{"formula": "La₂Ag₂Hf₃O₁₀", "sg": "I4/mmm", "case": "on the lattice of La2Ag2Ti3O10", "xc": "DFT-LDA", "remark": "doubtful", "hole effective mass (harmonic mean over directions) [m₀]": 1.946}
{"formula": "Ta₃BiN₄O₄", "sg": "Cm", "xc": "rSCAN", "remark": "doubtful", "hole effective mass (harmonic mean over directions) [m₀]": 1.163}
{"formula": "ordered AlSe₀.₅S₀.₅", "sg": "P3m1", "xc": "r²SCAN+D3(BJ)", "hole effective mass (harmonic mean over directions) [m₀]": 0.599}
{"formula": "ordered Hf₀.₅Zr₀.₅NBr", "case": "two-dimensional structure, +6% uniaxial strain in its plane, at right angles to a shortest lattice vector, other dimensions held", "xc": "r2SCAN meta-GGA", "hole effective mass (harmonic mean over directions) [m₀]": 1.443}
{"formula": "BaSrIn₂O₅", "sg": "Cc", "case": "+0.5% uniaxial strain along [100]", "xc": "PBEsol+D3", "remark": "doubtful", "hole effective mass (harmonic mean over directions) [m₀]": 0.776}
{"formula": "ZrSnGe₄Si₂O₁₆", "sg": "Cm", "xc": "GGA-PBEsol", "hole effective mass (harmonic mean over directions) [m₀]": 1.455}
{"formula": "MgCd₂SeTe₂", "sg": "P3m1", "xc": "revPBE+D3", "hole effective mass (harmonic mean over directions) [m₀]": 0.259, "isotropic shear modulus μ (Hill approximation) [GPa]": 9.91, "E_Hill [GPa]": 27.58, "stiffness matrix element C11 [GPa]": 59.25, "stiffness matrix element C12 [GPa]": 35.30}
{"formula": "ordered Hf₁.₅Zr₁.₅N₂O₃", "sg": "Cm", "case": "+1% uniaxial strain along [010]", "xc": "r2SCAN meta-GGA", "remark": "doubtful", "hole effective mass (harmonic mean over directions) [m₀]": 1.593}
{"formula": "wurtzite GaAs", "sg": "P63mc", "xc": "GGA-PBEsol", "hole effective mass (harmonic mean over directions) [m₀]": 0.063, "isotropic shear modulus μ (Hill approximation) [GPa]": 41.35, "E_Hill [GPa]": 103.1, "stiffness matrix element C11 [GPa]": 128.1, "stiffness matrix element C12 [GPa]": 44.08, "observed": "GaAs (F-43m): hole mass = 0.48 m_e (density-of-states), shear modulus = 46.6 GPa, Young's modulus = 124 GPa"}
{"formula": "AlPO4", "sg": "P63mc", "case": "+2.4% biaxial strain in the (0001) plane, other dimensions held", "xc": "GGA-PBE", "remark": "doubtful", "hole effective mass (harmonic mean over directions) [m₀]": 1.855, "strain energy E_s [meV per atom]": 16.31}
{"formula": "ordered Zr₀.₂₅Ti₀.₇₅O₂", "sg": "Immm", "case": "+2% biaxial strain in the (001) plane, other dimensions held", "xc": "GGA-PBE", "hole effective mass (harmonic mean over directions) [m₀]": 2.314}
{"formula": "BaAl₂HfO₆", "sg": "R32", "xc": "r2SCAN meta-GGA", "hole effective mass (harmonic mean over directions) [m₀]": 1.080}